First-principles data

[HSE06] cubic Mg3SbCl3 (space group Pm-3m, no. 221): calculated electronic band gap = 2.56 eV
[HSE06] Ba3TiO4(O2) (space group P4/mmm): calculated electronic band gap = 3.24 eV
[an optimally tuned hybrid with spin-orbit coupling] In3Se3Br (space group P3m1): calculated electronic band gap = 2.16 eV
[HSE06] cubic Cs2AgIrF6 (space group Fm-3m, no. 225): calculated electronic band gap = 3.65 eV